gas-phase reaction Ta((CH3)3CN)(N(CH3)2)3 → Ta((CH3)3CN)(CH3NCH2)(N(CH3)2) + HN(CH3)2 by r²SCAN+rVV10//PBE0-D3(BJ) (remark: not checked against measurements) → 298 K enthalpy of reaction 267.8 kJ mol⁻¹
protonolysis reaction Co(CH2CHCH2)(CO)3(g) + N2H4(g) → Co(NH2NH)(CO)3(g) + CH3CHCH2(g) by CCSD(T)//ωB97X-D3(BJ) (remark: the same calculation in ωB97M-V missed its lab check on transition metals' reaction enthalpies; a large T1 diagnostic) → H(products) − H(reactants) at 298 K 33.8 kJ mol⁻¹